Computed values

Calculations on interstitial Fe in zinc-blende SiGe (F-43m) (an ordered alloy, in its lowest form at each charge) with DD-r2SCAN (remark: not checked against measurements) yield a charge-state transition level (0/+) referenced to the VBM of 0.43 eV, a pressure coefficient of the energy separation from the VBM up to the (+1/0) level of -27 meV/GPa and a pressure dependence of the (+1/0) level depth below E<sub>C</sub>, d(E<sub>C</sub> − E<sub>T</sub>)/dP of 10 meV/GPa.
Calculations on a vacancy of Hf in monoclinic HfO2 (P21/c) (net spin 1 μB at charge +1 and 0 μB at charge 0) with r²SCAN (remark: the same atoms are lower as another defect; this method missed its lab check) yield a charge-state transition level (0/+) referenced to the VBM of 0.11 eV and a charge-state transition level (0/+) under the CBM of 4.48 eV.
Calculations on a Cr interstitial defect in argutite (GeO<sub>2</sub>) with r2SCAN with HSE06 band edges (remark: a lower state may be missing; less sure for a partly filled d or f shell; an unsure finite-size correction; the host's gap may be too narrow) yield a charge-state transition level (2+/3+) referenced to the VBM of 2.88 eV and a charge-state transition level (2+/3+) under the CBM of 0.88 eV.
Calculations on Mn substituting for Si in β-Si<sub>3</sub>N<sub>4</sub> (P6<sub>3</sub>/m) with r2SCAN with HSE06 band edges (remark: less sure for a partly filled d or f shell; the host's gap may be too narrow; this method missed its lab check) yield a charge-state transition level (0/+) referenced to the VBM of 1.16 eV, a charge-state transition level (0/+) under the CBM of 4.61 eV, a charge-state transition level (−/0) referenced to the VBM of 2.05 eV, a charge-state transition level (−/0) under the CBM of 3.72 eV, a charge-state transition level (2−/−) referenced to the VBM of 3.29 eV and a charge-state transition level (2−/−) under the CBM of 2.48 eV.
With r2SCAN+rVV10, we obtain for a V_Mo+H_ad defect complex in freestanding 2H-MoSe<sub>2</sub> (monolayer) (remark: such values missed their lab check) a charge-state transition level (0/+) referenced to the VBM of 0.08 eV, a charge-state transition level (0/+) under the CBM of 1.50 eV, a vacuum-aligned ε(+1/0) of -5.50 eV, a charge-state transition level (−/0) referenced to the VBM of 0.92 eV, a charge-state transition level (−/0) under the CBM of 0.65 eV and a vacuum-aligned ε(0/-1) of -4.66 eV.
With r²SCAN, we obtain for Hf on Al's site in theta-Al2O3 (C2/m) (in its lowest form at each charge) (remark: not checked against measurements) a charge-state transition level (0/+) referenced to the VBM of 4.76 eV, a pressure coefficient of the energy separation from the VBM up to the (+1/0) level of 6 meV/GPa and a pressure dependence of the (+1/0) level depth below E<sub>C</sub>, d(E<sub>C</sub> − E<sub>T</sub>)/dP of 39 meV/GPa.
With HSE, we obtain for Al on Si's site in 3C-SiC (F-43m) (in its lowest form at each charge) (remark: not checked against measurements) a charge-state transition level (−/0) referenced to the VBM of 0.21 eV, a pressure coefficient of the energy separation from the VBM up to the (0/-1) level of 1 meV/GPa and a pressure dependence of the (0/-1) level depth below E<sub>C</sub>, d(E<sub>C</sub> − E<sub>T</sub>)/dP of -3 meV/GPa. Experimentally, SiC (3C, F-43m) has a defect level above the valence band of 250 meV (for Al, 298 K, acceptor).
With HSE, we obtain for O substituting for N neighboring a H interstitial defect in wurtzite AlN (P6<sub>3</sub>mc) (in its lowest form at each charge) (remark: the pair may not be bound; not checked against measurements) a charge-state transition level (0/2+) referenced to the VBM of 2.42 eV, a pressure coefficient of the energy separation from the VBM up to the (+2/0) level of -9 meV/GPa and a pressure dependence of the (+2/0) level depth below E<sub>C</sub>, d(E<sub>C</sub> − E<sub>T</sub>)/dP of 52 meV/GPa.
Calculations on Ni on In's site in zinc-blende InAs (F-43m) with r2SCAN+rVV10 with HSE06 band edges (remark: spin-orbit coupling matters here, and is left out; less sure for a partly filled d or f shell; a charge may not be stable; this method missed its lab check) yield a charge-state transition level (−/0) referenced to the VBM of 0.38 eV and a charge-state transition level (−/0) under the CBM of 0.05 eV.
With r2SCAN+rVV10 with spin–orbit coupling, we obtain for Ba on Mo's site in free-standing monolayer 2H-MoS2 (remark: such values missed their lab check) a charge-state transition level (2−/−) referenced to the VBM of 1.97 eV, a charge-state transition level (2−/−) under the CBM of -0.24 eV and a vacuum-aligned ε(-1/-2) of -4.16 eV.
With HSE, we obtain for Nb substituting for B in hexagonal BN (remark: less sure for a partly filled d or f shell; the host's gap may be too narrow) a charge-state transition level (+/2+) referenced to the VBM of 1.42 eV, a charge-state transition level (+/2+) under the CBM of 4.09 eV, a charge-state transition level (0/+) referenced to the VBM of 2.80 eV, a charge-state transition level (0/+) under the CBM of 2.72 eV, a charge-state transition level (−/0) referenced to the VBM of 4.47 eV and a charge-state transition level (−/0) under the CBM of 1.05 eV.
With DD-RSH-CAM, we obtain for Mg on Y's site in YAG (Y3Al5O12) (Ia-3d) (remark: a charge may not be stable; the host's gap may be too wide; this method missed its lab check) a charge-state transition level (2+/3+) referenced to the VBM of 1.30 eV and a charge-state transition level (2+/3+) under the CBM of 6.79 eV.
With HISS, we obtain for Pt on Ga's site in InGaZnO4 (P2/m) (with its cations ordered, net spin 0 μB at charge +1 and 1 μB at charge 0) (remark: this method missed its lab check) a charge-state transition level (0/+) referenced to the VBM of 1.71 eV and a charge-state transition level (0/+) under the CBM of 2.33 eV.
Calculations on freestanding 1T-ZrSe<sub>2</sub> monolayer with one Bi adatom with r2SCAN+rVV10 (remark: such values missed their lab check) yield a charge-state transition level (+/2+) referenced to the VBM of 0.13 eV, a charge-state transition level (+/2+) under the CBM of 0.71 eV, a vacuum-aligned ε(+2/+1) of -5.86 eV, a charge-state transition level (0/+) referenced to the VBM of 0.66 eV, a charge-state transition level (0/+) under the CBM of 0.18 eV and a vacuum-aligned ε(+1/0) of -5.33 eV.
Calculations on Na on Ga's site in wurtzite GaN (P63mc) (net spin 3 μB at charge +1 and 2 μB at charge 0) with HISS (remark: the spin is unsure; this method missed its lab check) yield a charge-state transition level (0/+) referenced to the VBM of 0.82 eV and a charge-state transition level (0/+) under the CBM of 3.24 eV.
Calculations on Pd substituting for W in tungstenite (WS<sub>2</sub>) (P6<sub>3</sub>/mmc) with G0W0 from r2SCAN + r2SCAN+rVV10 relaxation energies (remark: less sure for a partly filled d or f shell; not converged with the cell's size; not checked against measurements) yield a charge-state transition level (−/0) referenced to the VBM of 0.67 eV.
With r²SCAN, we obtain for W substituting for Ga in beta-Ga<sub>2</sub>O<sub>3</sub> (on the Ga site with 6 O neighbours at a mean 2.00 Å, net spin 1 μB at charge +2 and 2 μB at charge +1) (remark: this method missed its lab check) a charge-state transition level (+/2+) referenced to the VBM of 2.27 eV and a charge-state transition level (+/2+) under the CBM of 0.76 eV.
With DD-r2SCAN, we obtain for a substitutional Ga impurity in cubic diamond (C) (net spin 2 μB at charge +1 and 1 μB at charge 0) a charge-state transition level (0/+) referenced to the VBM of 0.21 eV and a charge-state transition level (0/+) under the CBM of 5.38 eV.
With r2SCAN+rVV10 with spin–orbit coupling, we obtain for an adatom of Ti on the Se face on free-standing monolayer MoSSe (Janus 2H) (remark: such values missed their lab check) a charge-state transition level (+/2+) referenced to the VBM of -0.18 eV, a charge-state transition level (+/2+) under the CBM of 1.77 eV and a vacuum-aligned ε(+2/+1) of -5.99 eV.
Calculations on W adsorbed on free-standing single-layer 2H-WSe<sub>2</sub> with r2SCAN+rVV10 with spin–orbit coupling (remark: the same atoms are lower as another defect; such values missed their lab check) yield a charge-state transition level (+/2+) referenced to the VBM of -0.78 eV, a charge-state transition level (+/2+) under the CBM of 2.19 eV, a vacuum-aligned ε(+2/+1) of -5.87 eV, a charge-state transition level (0/+) referenced to the VBM of 0.11 eV, a charge-state transition level (0/+) under the CBM of 1.30 eV and a vacuum-aligned ε(+1/0) of -4.98 eV.
With HSE06 + a hydrogenic model with r2SCAN's band mass, we obtain for Br on Se's site in γ-InSe (R3m) (on the 3a site with 3 In neighbours at a mean 2.65 Å) (remark: this method missed its lab check) a charge-state transition level (0/+) referenced to the VBM of 1.14 eV and a charge-state transition level (0/+) under the CBM of 0.02 eV.
With HSE, we obtain for a H interstitial defect in ordered PbZr<sub>0.5</sub>Ti<sub>0.5</sub>O<sub>3</sub> (R3m) (remark: a lower state may be missing; a charge may not be stable; the host's gap is unsure) a charge-state transition level (0/+) referenced to the VBM of 3.26 eV, a charge-state transition level (0/+) under the CBM of 0.67 eV, a charge-state transition level (−/0) referenced to the VBM of 3.30 eV and a charge-state transition level (−/0) under the CBM of 0.63 eV.
With HSE, we obtain for the in-layer Ga interstitial in free-standing GaSe monolayer (remark: the same atoms are lower as another defect; such values missed their lab check) a charge-state transition level (0/+) referenced to the VBM of 1.61 eV, a charge-state transition level (0/+) under the CBM of 1.23 eV, a vacuum-aligned ε(+1/0) of -4.70 eV, a charge-state transition level (−/0) referenced to the VBM of 1.94 eV, a charge-state transition level (−/0) under the CBM of 0.91 eV and a vacuum-aligned ε(0/-1) of -4.37 eV.
Calculations on Sb on Ga's site in GaAl7N8 (Cm) (an ordered alloy) with G0W0 from r2SCAN + r2SCAN relaxation energies (remark: the host's gap may be too narrow; not converged with the cell's size; not checked against measurements) yield a charge-state transition level (−/0) referenced to the VBM of 5.04 eV.